DFT results

HSE06 at r2SCAN's lattice gives interstitial Si in zinc-blende SiGe in F-43m (an ordered alloy, charge 0, C1 symmetry) an average Si–Si bond length over 3 bonds to the defect Si in a 64-site supercell with one k-point of 2.362 angstrom.